First-principles data

Formula, Symmetry, System, Method, Remark, Result
cubic TlF, Fm-3m, -, WC, -, calculated minimum direct energy gap 2.141 eV
tetragonal In4NP2Sb, P-4m2, -, GGA-PBE, doubtful, density of states N(E) averaged over approximately EF ± 0.2 eV 0.105 states/eV per atom
monoclinic Ag2CoSnO4, C2/m, ferromagnetic (001) planes stacked antiferromagnetically, LDA, -, highest spin moment of any atom 2.568 Bohr magnetons
monoclinic Bi4Sb2Te9, C2/m, (001)-plane biaxial strain: +4.5%, PBE+D3(BJ), -, longest Bi bond length in the first coordination shell 3.284 Å; (001) out-of-plane strain -5.016 %
cubic ScSe, F-43m, -, LDA, -, density of states N(E) averaged over approximately EF ± 0.2 eV 0.699 states/eV per atom; mean Fermi speed 3.984 10⁵ m/s
monoclinic NaLiMn2Se4, Pm, -, MACE-MPA-0 (machine-learned potential), -, volume per atom 24 Å³/atom
YGaAl2N4, Pm, on the lattice of InGaAl2N4, r²SCAN, -, total (electronic + ionic) dielectric constant 10
hexagonal ordered W0.5Mo0.5S2, P-6m2, (0001)-plane biaxial strain: +3%, PBE+D3(BJ), -, lowest zone-centre optic mode frequency (negative when imaginary) 29.91 cm⁻¹
HfZrS2Se2, P-3m1, -, PET-OMat-S+D3(BJ) (machine-learned potential), -, volume per atom 23 Å³/atom
trigonal Ga2Al3BN6, P3m1, -, MACE-MPA-0 (machine-learned potential), -, volume per atom 10 Å³/atom
LiV4Cd3O12, R-3, -, r²SCAN, -, highest spin moment of any atom 0.970 Bohr magnetons
rhombohedral In6WO12, R-3, (0001)-plane biaxial strain: -0.75%, GGA-PBEsol, -, E(ε) − E(0) 1.325 meV/atom; mean in-plane stress σ∥ (positive = tensile) -1.966 GPa
TiMo3CN3, P3m1, -1.6% biaxial strain in the (0001) plane, r²SCAN, -, volume per atom 10 Å³/atom
orthorhombic ScGaO3, Pnma, "uniaxial [001] strain of +1.5%, laterally clamped", GGA-PBE, -, mean NN distance 2.016 Å; shortest Ga–neighbor distance in the first coordination shell 1.976 Å; longest Ga bond length in the first coordination shell 2.072 Å
NbMnC, Pnc2, -, r²SCAN, -, net spin moment 0.7 μB per atom
orthorhombic TaWMo2P4, Pmm2, (001)-plane biaxial strain: -1.6%, MS2, -, density of states N(E) averaged over approximately EF ± 0.2 eV 0.369 states/eV per atom